Q: What does r²SCAN+SOC give for the (11-20) facet of TlSbTeO₆ (P312) (film thickness 5.3 Å) (remark: doubtful: it includes the strain energy of another functional's geometry)?
A: The surface energy is 0.73 J/m2.

Task: estimate the r²SCAN result for the (010) facet of Co₄PdNi (Amm2) (film thickness 3.8 Å).
Answer: surface energy 2.20 J/m2

Q: What does GGA-PBEsol give for the (001) facet of La₂Sb (P4/nmm) (film thickness 9.0 Å)?
A: The surface energy is 0.76 J/m2.

Q: What does GGA-PBEsol give for the (10-10) surface of Zr3PdAu2Zn3 (P-62m) (19.3 Å film)?
A: The surface energy is 1.98 J/m2.